1. initially bare Ir(111), after adsorbing 7.9 I per nm², reaction 1/2 I2(g) → I(surface), 0.76 nm² cell: RPBE//r2SCAN+rVV10 (remark: r2SCAN+rVV10 missed its lab check) mean ΔE_rxn from zero up to this coverage -0.58 eV, average reaction energy from 5.2 per nm² to this coverage 0.58 eV
2. P solute at the Σ7(321)[1̄11] STGB of fcc Rh, 1 solute atom per 0.81 nm²: r²SCAN (remark: only its sign was checked against measurements; the host has moments that may be an artifact) Rice-Wang embrittlement energy per solute atom, signed negative for embrittlers and positive for cohesion enhancers, solute at its lowest-energy site on either fracture surface -0.87 eV, ΔW_sep per unit area with the solute on its preferred fracture surface, at the most stable site -0.17 J/m^2
3. zinc-blende gallium arsenide, C_Ga center, charge state +1: r²SCAN d_C–As (4 nearest As) 2.11 Å, radial force constant kr between C and each of its 4 nearest As neighbours 3.9 eV/Å²
4. dissociation step *CCHC(C)CO → *CCHCC + *CO on the (101̄1) facet of Ru: rev-vdW-DF2 (remark: this method missed its lab check) reaction barrier measured from the adsorbed reactant 0.56 eV
5. gas-phase reaction Zr(NMe2)3(OSiH3) → Zr(NMe2)3 + OSiH3: ωB97M(2)//PBE0-D3(BJ) (remark: not checked against measurements) bond dissociation enthalpy, ΔH_298 570.3 kJ mol⁻¹
6. scandium-doped wurtzite AlN (33.3% of cation sites), (0001) film, in-plane biaxial strain -3%, a single quasi-random Al₃₂Sc₁₆N₄₈ configuration, best (lowest) unconstrained path found for reversing P in 48 f.u.: HSE06 on r2SCAN+rVV10 geometries theoretical bandgap (at the transition state) 4.3 eV
7. non-crystalline Ga-Zn oxide of metal composition Ga:Zn = 1:2, O atom (bonded to 1 Ga and 3 Zn at 1.84 to 2.14 Å), quenched sample no. 2, free of defects: r²SCAN (remark: such values missed their lab check; a learned potential made the glass; the sign means little, as η is near 1) ¹⁷O quadrupolar coupling constant C_Q -3.37 MHz, quadrupole asymmetry parameter η 0.90
8. an O vacancy holding one H in amorphous In-Ga oxide (In:Ga = 3:1), charge -1, with H bonded to In at 1.85 Å, In at 1.97 Å, and 2.83 Å from the nearest O: r²SCAN (remark: a learned potential made the glass; this method's wavenumbers just missed their lab check) highest H vibrational frequency in the harmonic approximation 1505 cm-1, net atomic charge of H from Bader analysis -0.47 e
9. gaseous Mo(CO)2, name: dicarbonylmolybdenum: r2SCAN-D4//ωB97X-D3(BJ) (remark: a ground state's spin is unsure) IP_vert 7.58 eV, IE_ad 7.32 eV
10. non-crystalline In-Zn oxide of metal composition In:Zn = 1:1, O atom (bonded to 2 In and 2 Zn; 2.98 Å from the defect) at an O vacancy (charge 0; the missing O was bonded to 2 In and 1 Zn; nearest metals In at 1.7 Å, Zn at 1.7 Å, In at 1.8 Å, Zn at 3.4 Å and Zn at 3.5 Å): HSE06 on r2SCAN geometries (remark: such values missed their lab check; a learned potential made the glass) ¹⁷O quadrupolar coupling constant C_Q 1.53 MHz
11. clean Cu(111), reaction iPrOH → OiPr* + H* (by O-H scission; iPrOH = isopropanol), in-plane cell area 0.88 nm², pressure of the gas 10 Pa: transition-state theory on r2SCAN+rVV10 (remark: this method missed its lab check on sticking probabilities; assumes that the H is carried off) common logarithm of the net per-site reaction rate in s⁻¹ at 150 °C, competition from other reactions ignored -1.8, common logarithm of the net per-site reaction rate in s⁻¹ at 250 °C, competition from other reactions ignored -1.4, common logarithm of the net per-site reaction rate in s⁻¹ at 350 °C, competition from other reactions ignored -1.0, common logarithm of the net per-site reaction rate in s⁻¹ at 450 °C, competition from other reactions ignored -0.7
12. hydrogen atom bound to the bare palladium(111) surface, coverage of 0.95 × 10¹⁴ cm⁻²: rev-vdW-DF2 shortest H-Pd bond length between adsorbate and surface 1.80 Å